First-principles data

ordered W<sub>0.125</sub>Mo<sub>0.875</sub>N (Pmm2, #25), neutral N<sub>i</sub> center, supercell of 32 atoms by r²SCAN → maximum atomic displacement in the host lattice 0.813 Å
NaLuS<sub>2</sub> (R-3m, #166), neutral S<sub>i</sub> center, supercell of 28 atoms by PBE → maximum atomic displacement in the host lattice 1.029 Å
ordered Hf<sub>0.4</sub>Zr<sub>0.6</sub>N (C2/m, #12), neutral N<sub>i</sub> center, supercell of 30 atoms by PBE → maximum atomic displacement in the host lattice 0.315 Å
ZrSSe (P6<sub>3</sub>mc, #186), neutral Se<sub>i</sub> center, supercell of 24 atoms by PBE+D3(BJ) → maximum atomic displacement in the host lattice 1.198 Å
SnHfNb<sub>2</sub>S<sub>8</sub> (P3m1, #156), neutral Nb<sub>i</sub> center, supercell of 48 atoms by PBE+D3(BJ) → maximum atomic displacement in the host lattice 2.868 Å
tellurantimony (Sb<sub>2</sub>Te<sub>3</sub>), neutral Te<sub>i</sub> center, supercell of 35 atoms by r²SCAN+D3(BJ) → maximum atomic displacement in the host lattice 1.532 Å
face-centered cubic Au, neutral H<sub>i</sub> center, supercell of 27 atoms by PBEsol → maximum atomic displacement in the host lattice 0.096 Å
ordered Cd<sub>0.5</sub>Hg<sub>0.5</sub>Se (P-4m2, #115), neutral F<sub>i</sub> center, supercell of 32 atoms by PBEsol → maximum atomic displacement in the host lattice 0.286 Å